{"compound": "NiRhCo", "space_group": "P3m1", "method": "SevenNet-0 (machine-learned potential)", "bulk modulus [GPa]": 238}
{"compound": "Pb₄SnTe₅", "space_group": "C2/m, no. 12", "method": "MACE-MPA-0 (machine-learned potential)", "bulk modulus [GPa]": 38}
{"compound": "Cd5Se4Te", "space_group": "I-4m2", "method": "PET-OMat-S+D3(BJ) (machine-learned potential)", "bulk modulus [GPa]": 48}
{"compound": "YGa3N4", "space_group": "Pm-3m", "system": "on the lattice of YSc3N4", "method": "PET-OMAD-S (machine-learned potential)", "bulk modulus [GPa]": 121}